When vacancy-trapped oxygen in Pd (No. 225) (vacancies in equilibrium, under 1 bar each of H2O and H2, if no compound forms) is calculated with PBEsol on rescaled r2SCAN geometries (remark: not checked against measurements; run without spin, though r2SCAN would give the crystal moments), the log10 of the solubility in O atoms per host atom (100 °C) is -50.5, the log10 of the solubility in O atoms per host atom (400 °C) is -28.5 and the log10 of the solubility in O atoms per host atom (800 °C) is -18.1. When Al on the Si site in α-quartz O2Si (in its lowest form at each charge) is calculated with HSEsol (remark: the supercell may bias an open shell's anisotropy; not checked against measurements), the slope of the formation energy with tensile biaxial strain in the (001) plane (charge +1, Fermi level at the valence band top) is -32 meV/%, the slope of the formation energy with tensile strain under uniaxial stress along [100] (charge +1, Fermi level at the valence band top, minimum over orientations) is -26 meV/% and the slope of the formation energy with tensile strain under uniaxial stress along [100] (charge +1, Fermi level at the valence band top, maximum over orientations) is 9 meV/%. When Br⁻ production by DEA to gas-phase NbOBr with NbO as the neutral fragment is calculated with ωB97M-V//ωB97X-D3(BJ) (remark: not checked against measurements), the thermochemical threshold energy at 0 K is 0.64 eV. We ran DD-PBE0 on HSE06 geometries on F on the O site adjacent to a H interstitial defect in ordered Hf0.5Zr0.5O2 (No. 7) (polar orthorhombic phase, Hf and Zr in alternate (001) planes, charge -1, spin 1/2, on the O site with 1 Hf and 2 Zr at a mean 2.11 Å, about C1 symmetry, nucleus: Zr with 1 H at 2.04 Å, 6 O at 2.06 to 2.55 Å and 1 F at 2.50 Å, 3.51 Å from the atom with the most spin) (remark: this charge is never the stable one) and found that its net spin on the atom (in its Voronoi cell) is 0.249 electrons. When a Zn atom (bonded to 4 O at 1.93 to 2.01 Å) (the higher in coupling of 2 such) in a-InGaZnO (In:Ga:Zn = 1:1:4) (defect-free, quenched sample 1) is calculated with r2SCAN with semicore states (remark: such values missed their lab check; a learned potential made the glass), the quadrupole coupling C_Q of ⁶⁷Zn is 18.0 MHz. We ran r2SCAN on Al at the Σ13 (431)[-111] symmetric tilt grain boundary in fcc Cu (most stable site, one solute atom per 0.98 nm²) and found that its shortest Al-Cu distance from the solute is 2.51 Å, its Bader charge of the Al solute is 1.50 e and its Voronoi volume of the Al solute is 14.0 Å³. We ran HSE06 on C on O's site next to interstitial H in monoclinic HfO2 (P21/c) (on the O site with 3 Hf neighbours at a mean 2.08 Å, net spin 1 μB at charge +2 and 0 μB at charge +1) (remark: it has rearranged away from the named sites; one charge is never the lowest (negative U); the host also self-traps holes; such energies were too low in their lab check) and found that its vertical emission energy if radiative (hole capture at charge +1) is 1.29 eV and its vertical photoionization energy (hole release from charge +2) is 3.57 eV. When the reaction NH3(g) → N(surface) + 3/2 H2(g) on initially bare Al(110), after adsorbing 2.2 N per nm² (0.90 nm² cell) is calculated with r2SCAN+rVV10 (remark: this method missed its lab check; a rebuilt layer, which a real surface needn't reach), the mean reaction energy (from zero up to this coverage) is -0.56 eV.